Calculated properties

At the DFT (r2SCAN) level, the (1-11) surface of Zr3(AsO4)4(O2)2 (P-1) (ending in O over 2 O (out of 3 O), O (out of 3 O) and As) shows a magnetic moment within the atomic spheres of the uppermost O atoms of 0.00 μB.
According to DFT (r2SCAN), the (100) facet of B19 TiPd (TiPd termination above TiPd) has a magnetic moment within the atomic spheres of the uppermost Ti atoms of 1.01 μB.
According to DFT (r2SCAN), the (101) surface of EuSi2 (I41/amd) (ending in Eu over Si) has a magnetic moment within the atomic spheres of the uppermost Eu atoms of 6.81 μB.
At the DFT (r2SCAN) level, the (111) surface of Heusler Co2MnGa (Fm-3m) (ending in half a plane of Mn over Co) shows a magnetic moment within the atomic spheres of the uppermost Mn atoms of 3.81 μB and a magnetic moment within the atomic spheres of the uppermost Co atoms of 1.62 μB.
According to DFT (r2SCAN), the (11-20) facet of barium calcium ruthenium oxide Ba3CaRuO6 (R-3c) (2 Ba termination above 2 O) (remark: The ionisation energy lies outside the usual range, so it may be wrong) has a magnetic moment within the atomic spheres of the uppermost Ru atoms of 1.06 μB.
According to DFT (r2SCAN), the (061) facet of manganese aluminum boride Mn3Al2B2 (Cmmm) (B termination above Mn) has a magnetic moment within the atomic spheres of the uppermost Mn atoms of 3.06 μB.
At the DFT (r2SCAN) level, the (301) facet of intermetallic Co4Pt5 (I4/mmm) (Co4Pt5 termination above Co4Pt5) shows a magnetic moment within the atomic spheres of the uppermost Pt atoms of 0.33 μB and a magnetic moment within the atomic spheres of the uppermost Co atoms of 2.23 μB.
According to r²SCAN+U, the (110) facet of calcium vanadium oxide Ca2V3O8 (C2/m) (O termination above O and CaV) has a magnetic moment within the atomic spheres of the uppermost V atoms of 0.65 μB.